Simulation summary

Sr-doped tetragonal (P42/nmc) Hf0.5Zr0.5O2 with Sr on 3.12% of cation sites and compensating vacancies on 1.56% of O sites, coherent with the (111) plane of the polar phase at +3% biaxial strain, in its own most stable orientation, one SQS supercell (Zr16Hf15SrO63) / r2SCAN+rVV10 (remark: the tetragonal cell is distorted, and is tetragonal only on average) / average Bader charge of Sr 1.59 e / average Bader charge of Hf 2.72 e / average Bader charge of Zr 2.69 e / average Bader charge of O -1.36 e
Sr-doped tetragonal (P42/nmc) ZrO2 with Sr on 9.38% of cation sites and compensating vacancies on 4.69% of O sites, zero stress, one Zr29Sr3O61 special quasirandom structure (SQS) / r2SCAN+rVV10 (remark: the tetragonal cell is distorted, and is tetragonal only on average; nearer to cubic than to tetragonal) / average Bader charge of Sr 1.60 e / average Bader charge of Zr 2.69 e / average Bader charge of O -1.36 e
ZrO2, tetragonal, S.G. P42/nmc, cation sites 3.12% Sr and 3.12% W, zero stress, one Zr30SrWO64 special quasirandom structure (SQS) / r2SCAN+rVV10 / average Bader charge of Sr 1.59 e / average Bader charge of Zr 2.70 e / average Bader charge of W 3.09 e / average Bader charge of O -1.34 e
polar Pca2₁ phase of ZrO2 with 3.12 cat.% Sr and compensating vacancies on 1.56% of O sites, coherent with the (111) plane of the polar phase at +3% biaxial strain, in its own most stable orientation, one SQS supercell (Zr31SrO63) / r2SCAN+rVV10 / average Bader charge of Sr 1.59 e / average Bader charge of Zr 2.69 e / average Bader charge of O -1.35 e
Sr-substituted HfO2 in the monoclinic P21/c structure (6.25% of cation sites, filled layer by layer in adjacent planes normal to the polar phase's c axis) with charge-balancing vacancies on 3.12% of the O sublattice, fully relaxed Hf30Sr2O62 supercell / r2SCAN+rVV10 / average Bader charge of Sr 1.57 e / average Bader charge of Hf 2.72 e / average Bader charge of O -1.37 e
antipolar orthorhombic (Pbca) HfO2 doped with 6.25 cat.% Sr, charge-compensated by oxygen vacancies on 3.12% of the O sites, zero stress, one Hf30Sr2O62 special quasirandom structure (SQS) / r2SCAN+rVV10 / average Bader charge of Sr 1.60 e / average Bader charge of Hf 2.72 e / average Bader charge of O -1.37 e
Sr/Mo co-substituted ZrO2 (monoclinic, P21/c) with cation fractions of 3.12% and 3.12%, respectively, zero stress, one Zr30SrMoO64 special quasirandom structure (SQS) / r2SCAN+rVV10 / average Bader charge of Sr 1.58 e / average Bader charge of Zr 2.68 e / average Bader charge of Mo 2.84 e / average Bader charge of O -1.33 e
antipolar orthorhombic (Pbca) HfO2 doped with 3.12 cat.% Sr, charge-compensated by oxygen vacancies on 1.56% of the O sites, coherent with the (001) plane of the polar phase at +3% biaxial strain, in its own most stable orientation, one SQS supercell (Hf31SrO63) / r2SCAN+rVV10 / average Bader charge of Sr 1.61 e / average Bader charge of Hf 2.73 e / average Bader charge of O -1.37 e
ZrO2 (polar orthorhombic, No. 29) doped with Sr and Mo on 6.25% and 6.25% of the cation sites respectively, zero stress, one Zr28Sr2Mo2O64 special quasirandom structure (SQS) / r2SCAN+rVV10 / average Bader charge of Sr 1.59 e / average Bader charge of Zr 2.68 e / average Bader charge of Mo 2.84 e / average Bader charge of O -1.31 e
Sr-doped tetragonal (P42/nmc) ZrO2 with Sr on 6.25% of cation sites and compensating vacancies on 3.12% of O sites, zero stress, one Zr30Sr2O62 special quasirandom structure (SQS) / r2SCAN+rVV10 / average Bader charge of Sr 1.59 e / average Bader charge of Zr 2.69 e / average Bader charge of O -1.35 e